Calculated properties

| Formula | Symmetry | Theory | Remark | E_form [eV per atom] |
|---|---|---|---|---|
| SnSSe | Cm, #8 | PET-OMat-S (machine-learned potential) | - | -0.4 |
| Ca5Cl2Br8 | P4/n | GGA-PBEsol | - | -2.2 |
| YOI | P4/nmm | MACE-MPA-0+D3(BJ) (machine-learned potential) | - | -3.0 |
| ThAs2 | P4/nmm, #129 | LDA | doubtful: it includes the strain energy of another functional's geometry | -1.1 |